PET-OMat-S (machine-learned potential) run on Cd3Mg2S4Te [No. 160] (remark: without LO-TO splitting) finished: ω_max(Γ) = 358 1/cm